Calculated properties

transition-state theory on optB88-vdW//r2SCAN+rVV10 gives tricarbonyl(trimethylenemethane)ruthenium adsorbed on a full inhibitor layer of (dimethylamino)trimethylsilane (bound by SiMe3(NMe2) + H* → SiC3H9* + C2H7N; 2.8 per nm²), less one molecule per cell, on amorphous SiO2 surface with an OH density of 4.1 nm⁻² (1.45 nm² supercell) (remark: not checked against measurements; one patch of a glass that a learned potential made; the slab has a lower form; with estimated vibrations) an activation energy for molecular desorption from the Arrhenius equation at 250 °C of 0.73 eV, a log10(k_des/s⁻¹) for molecular desorption at 150 °C of 8.8, a log10(k_des/s⁻¹) for molecular desorption at 250 °C of 10.5 and a log10(k_des/s⁻¹) for molecular desorption at 350 °C of 11.6.